Computed values

unbroken C-O bond near the SiO2-on-4H-SiC(1-100) interface, 0.4 Å into the amorphous SiO2 from interface 1, total charge 0, reaction: C-O + HF → C-F + H-O
functional: r²SCAN + transition-state theory with a kT/h prefactor
remark: one path at one site in one model; may include a change elsewhere in the stack; not checked against measurements
base-10 logarithm of the zero-point-corrected forward rate in s⁻¹ at 125 °C: -10.6
base-10 logarithm of the zero-point-corrected forward rate in s⁻¹ at 400 °C: -0.8
base-10 logarithm of the reverse rate constant (s⁻¹) including zero-point energy at 125 °C: 3.7
base-10 logarithm of the reverse rate constant (s⁻¹) including zero-point energy at 400 °C: 7.7

gallium dangling bond back-bonded to three nitrogen atoms near the interface of SiO2 on polar GaN faces, 0.7 Å into the GaN from interface 1, the Ga face, (0001), of GaN against SiO2, total charge 0, reaction: Ga• + H2S → Ga-SH + H
functional: r²SCAN+rVV10 + transition-state theory with a kT/h prefactor
remark: one path at one site in one model; a route with other bond changes is lower; the released atom ends up bonded, not free; more than one step, with one saddle converged; not checked against measurements
base-10 logarithm of the zero-point-corrected forward rate in s⁻¹ at 125 °C: -5.7
base-10 logarithm of the zero-point-corrected forward rate in s⁻¹ at 400 °C: 2.2
base-10 logarithm of the reverse rate constant (s⁻¹) including zero-point energy at 125 °C: 4.0
base-10 logarithm of the reverse rate constant (s⁻¹) including zero-point energy at 400 °C: 7.8